DFT results

Y5NiAu4 in P4/mmm, (101) surface, 3.4 Å film by r2SCAN+rVV10 → density of states within about 0.2 eV of the Fermi level 1.310 states/eV per atom
BaPt$_2$GeBi in P2$_1$/m, (010) surface plane, 9.3 Å thick layer by HSE06 → density of states within about 0.2 eV of the Fermi level 0.374 states/eV per atom
YbPtSb in F-43m, (110) surface, 11.5 Å film by PBEsol → density of states within about 0.2 eV of the Fermi level 5.565 states/eV per atom
NiVSi in Pnma, (010) surface plane, 3.5 Å thick layer by BEEF-vdW → density of states within about 0.2 eV of the Fermi level 0.836 states/eV per atom, spin polarisation near the Fermi level -3.16 %, largest spin moment on one atom 0.726 μB
CuNiCo$_5$ in R3m by r2SCAN → density of states within about 0.2 eV of the Fermi level 0.804 states/eV per atom, spin polarisation near the Fermi level -67.37 %, largest spin moment on one atom 1.951 μB
CuAu2Te4 in C2/m by r2SCAN → density of states within about 0.2 eV of the Fermi level 0.443 states/eV per atom
Pt2Pd2Sn in C2/m, (001) surface, 13.3 Å film by r2SCAN+SOC → density of states within about 0.2 eV of the Fermi level 0.674 states/eV per atom
Al$_3$RuTa$_2$ in P6$_3$/mmc, (10$\bar{1}$0) surface plane, 8.8 Å thick layer by optB88-vdW → density of states within about 0.2 eV of the Fermi level 0.634 states/eV per atom
RhSc$_5$Mg$_4$ in P4/mmm, (101) surface plane, 9.6 Å thick layer by HSE06 (remark: doubtful) → density of states within about 0.2 eV of the Fermi level 0.832 states/eV per atom
In$_2$Se, (001)-cut slab, t ≈ 9 Å, outermost In atoms replaced with Li by HSE12s → density of states within about 0.2 eV of the Fermi level 0.095 states/eV per atom
Ni$_2$PdCoFe$_2$, (100)-cut slab, thickness t ≈ 11 Å (ordered-cell indices), Au substitution at the outermost Ni sites by PBEsol → density of states within about 0.2 eV of the Fermi level 0.883 states/eV per atom, spin polarisation near the Fermi level -60.08 %, largest spin moment on one atom 2.991 μB
Pd$_4$Cr in I4/m by r2SCAN (remark: not the ground state) → density of states within about 0.2 eV of the Fermi level 1.137 states/eV per atom, spin polarisation near the Fermi level 71.13 %, largest spin moment on one atom 3.489 μB